First-principles data

formula & symmetry & system & theory & Bader charge of Os (at the transition state) [e] & magnetic moment of Os (at the transition state) [μB] & relaxation volume (at the transition state) [Å³] & shortest Os-Al distance (at the transition state) [Å] & shortest Os-Au distance (at the transition state) [Å] \\
\hline
cubic AuAl2 & Fm-3m, #225 & Os diffusion by exchange with a vacancy, substitutional on the Al site, paired with V_Al & DFT (r2SCAN) & -2.38 & 0 & -7.0 & 2.41 & 2.99 \\